Compound	Symmetry	Functional	Remark	ΔEf [eV atom⁻¹]
Rb2PbAs2	Ibam	DFT-PBEsol	-	-0.24
TiVTa2C4	P2/m	DFT (r2SCAN)	-	-0.79
Cr3MnAl2	P4mm, tetragonal	DFT-PBEsol	-	-0.17
HfPd6Zn	P4/mmm, tetragonal	PET-OMat-S (machine-learned potential)	-	-0.63
Ta2Ti3CN4	P-6m2, hexagonal	hybrid DFT (HSE06)	doubtful: it includes the strain energy of another functional's geometry	-1.23
Li2HfI6	R-3	PET-OMAD-S+D3(BJ) (machine-learned potential)	-	-1.40
K2CuCl	Cmcm, orthorhombic	DFT (r2SCAN)	-	-0.91
Mn5Si	Cmmm, orthorhombic	optB88-vdW	doubtful: it includes the strain energy of another functional's geometry	-0.16
In2Ga3P3S3	Pmm2, orthorhombic	AM05	doubtful: it includes the strain energy of another functional's geometry	-0.44
KAlSe2	I-42d, tetragonal	DFT (r2SCAN)	-	-1.30
Ti2W	I4/mmm, tetragonal	hybrid DFT (HSE06)	-	0.11
Ga5Al3N7Sb	P3m1, trigonal	mBEEF	doubtful: it includes the strain energy of another functional's geometry	-0.74
ordered Al0.75Ga0.25As0.25Sb0.75	Pmm2, orthorhombic	hybrid DFT (HSE06)	-	-0.32
Ga2B6N5P3	P3m1, trigonal	DFT-PBEsol	-	-0.35
Mg7S3SeTe3	R3m	PET-OMat-S (machine-learned potential)	-	-1.11
Nb4CuGa	I422, tetragonal	SCAN	doubtful: it includes the strain energy of another functional's geometry	-0.15